Computed values

Task: estimate the r²SCAN + SOC result for negative charge carriers (e⁻) in C2H18N8O8P2 [P-1].
Answer: Seebeck coefficient at 900 K (doping 1e+18 per cm³) -697 μV/K, Seebeck coefficient at 900 K (doping 1e+19 per cm³) -499 μV/K, Seebeck coefficient at 900 K (doping 1e+20 per cm³) -306 μV/K and Seebeck coefficient at 900 K (doping 1e+21 per cm³) -139 μV/K

Task: estimate the r²SCAN + SOC result for holes in RbC8 [Fddd] (remark: The undoped crystal's own electrons and holes change the coefficient by 10 μV/K or more up to 10²¹ per cm³ at 300 K, up to 10²¹ at 600 K and up to 10²¹ at 900 K, and the second set's often at heavier doping and lower temperature too. Those values, of which some even have their sign reversed, hang on the overlap, and on giving electrons and holes the same relaxation time. r2SCAN can close a real gap. HSE06 gives these bands no gap).
Answer: Seebeck coefficient at 900 K (doping 1e+18 per cm³) -20 μV/K, Seebeck coefficient at 900 K (doping 1e+19 per cm³) -20 μV/K, Seebeck coefficient at 900 K (doping 1e+20 per cm³) -20 μV/K and Seebeck coefficient at 900 K (doping 1e+21 per cm³) -23 μV/K

Task: estimate the HSE06 + SOC result for negative charge carriers (e⁻) in ZnIr2S4 [Fd-3m].
Answer: Seebeck coefficient at 900 K (doping 1e+18 per cm³) -743 μV/K, Seebeck coefficient at 900 K (doping 1e+19 per cm³) -545 μV/K, Seebeck coefficient at 900 K (doping 1e+20 per cm³) -349 μV/K and Seebeck coefficient at 900 K (doping 1e+21 per cm³) -171 μV/K

Task: estimate the r²SCAN + SOC result for electrons in Ge3Si13 [P1] (remark: The undoped crystal's own electrons and holes change the coefficient by 10 μV/K or more up to 10¹⁹ per cm³ at 900 K, and the second set's often at heavier doping and lower temperature too. Those values hang on the gap, and on giving electrons and holes the same relaxation time. r2SCAN usually makes a gap too narrow. HSE06 gives these bands a gap of 1.06 eV).
Answer: Seebeck coefficient at 900 K (doping 1e+18 per cm³) -198 μV/K, Seebeck coefficient at 900 K (doping 1e+19 per cm³) -435 μV/K, Seebeck coefficient at 900 K (doping 1e+20 per cm³) -264 μV/K and Seebeck coefficient at 900 K (doping 1e+21 per cm³) -101 μV/K

Q: What does r²SCAN + SOC give for negative charge carriers (e⁻) in La2SnS5 [Pbam] (remark: The undoped crystal's own electrons and holes change the coefficient by 10 μV/K or more up to 10¹⁹ per cm³ at 600 K and up to 10¹⁹ at 900 K, and the second set's often at heavier doping and lower temperature too. Those values hang on the gap, and on giving electrons and holes the same relaxation time. r2SCAN usually makes a gap too narrow. HSE06 gives these bands a gap of 0.60 eV)?
A: The Seebeck coefficient at 900 K (doping 1e+18 per cm³) is -80 μV/K, the Seebeck coefficient at 900 K (doping 1e+19 per cm³) is -118 μV/K and the Seebeck coefficient at 900 K (doping 1e+20 per cm³) is -119 μV/K.

Task: estimate the HSE06 + SOC result for negative charge carriers (e⁻) in Sr3Te4O11 [P-1].
Answer: Seebeck coefficient at 900 K (doping 1e+18 per cm³) -696 μV/K, Seebeck coefficient at 900 K (doping 1e+19 per cm³) -497 μV/K, Seebeck coefficient at 900 K (doping 1e+20 per cm³) -298 μV/K and Seebeck coefficient at 900 K (doping 1e+21 per cm³) -96 μV/K

Task: estimate the r²SCAN + SOC result for electrons in SrCa6O(PO4)4 [R-3m].
Answer: Seebeck coefficient at 900 K (doping 1e+18 per cm³) -575 μV/K, Seebeck coefficient at 900 K (doping 1e+19 per cm³) -378 μV/K, Seebeck coefficient at 900 K (doping 1e+20 per cm³) -190 μV/K and Seebeck coefficient at 900 K (doping 1e+21 per cm³) -50 μV/K

Q: What does HSE06 + SOC give for negative charge carriers (e⁻) in Ca2Hf7O16 [R-3]?
A: The Seebeck coefficient at 900 K (doping 1e+18 per cm³) is -774 μV/K, the Seebeck coefficient at 900 K (doping 1e+19 per cm³) is -575 μV/K, the Seebeck coefficient at 900 K (doping 1e+20 per cm³) is -376 μV/K and the Seebeck coefficient at 900 K (doping 1e+21 per cm³) is -173 μV/K.